First-principles data

compound & system & theory & remark & nuclear quadrupole coupling constant C_Q of ⁶⁷Zn [MHz] \\
\hline
InGaZnO$_{4}$ in a low-density amorphous state at 4.75 g/cm³ & Zn atom (bonded to 4 O; 2.26 Å from the defect) at an O vacancy (charge +2; the missing O was bonded to 2 In and 2 Zn; nearest metals Zn at 1.9 Å, Zn at 2.3 Å, In at 2.3 Å, In at 3.0 Å and Zn at 3.3 Å) & HSE06 on r²SCAN geometries & such values missed their lab check; a learned potential made the glass; the structure isn't a minimum in HSE06; includes a lasting rearrangement of the glass & 37.8 \\